Q: What does HSE06 give for Cd$_4$RhCu in I422, No. 97 (remark: doubtful)?
A: The ΔH$_f$ is -0.18 eV per atom.